ZnGaInO4 [No. 10], N–vacancy complex (N_O–V_In), Ga and Zn ordered in rows, charge 0, spin 1, on the In site with 6 O at a mean 2.19 Å and the O site with 1 Ga and 3 In at a mean 2.15 Å, about C1 symmetry, nucleus: In with 5 O at 2.09 to 2.26 Å and 1 N at 2.45 Å, 2.45 Å from the atom with the most spin | DD-PBE0 on HSE06 geometries (remark: the isotropic part lacks core polarization) | isotropic ¹¹⁵In hyperfine coupling a: 97.6 MHz | axial ¹¹⁵In hyperfine coupling b (A∥ = a + 2b): 10.7 MHz